Calculated properties

Crystal; Symmetry; Case; Functional; Result
Ti3NbCN3; P4/mmm; on the lattice of Ti3HfCN3; r2SCAN+SOC; electronic density of states near the Fermi level (within about 0.2 eV) 0.404 states/eV per atom
SnInAg; P63mc, #186; -; r2SCAN+rVV10; ΔEf 0.06 eV atom⁻¹